Calculated properties

r2SCAN+rVV10 predicts that a surface Hf atom (bonded to 3 O and 4 F, and to O of the adsorbate; 2.2 Å below the adsorbate-free surface's top heavy atom) beside intact adsorbed Mo(CO)6 on fluorinated (-111) facet of m-HfO2 (θ_F = 18.3 nm⁻²) (coverage 0.76 per nm²) (remark: the surface is metastable, as it has a lower form; a bond of the surface opens) has a length of the shortest hafnium–oxygen bond of 1.95 Å, a longest Hf-O bond distance of 2.26 Å, a length of the shortest hafnium–fluorine bond of 2.04 Å, a longest Hf-F bond distance of 2.38 Å and an interatomic distance of the Hf-O bond (substrate to adsorbate) of 2.44 Å.